DFT results

hexagonal TlScS2 [P63/mmc, no. 194]
functional: r²SCAN
density-of-states mass of conduction electrons: 4.2 mₑ
conduction band effective density of states Nc at room temperature: 2.2e+20 cm⁻³
energy distance from the lowest conduction band to the next: 0.00 eV
effective mass of a hole (m*h): 0.37 mₑ
m*_DOS,h: 0.48 mₑ
effective density of states in the valence band at room temperature: 8.4e+18 cm⁻³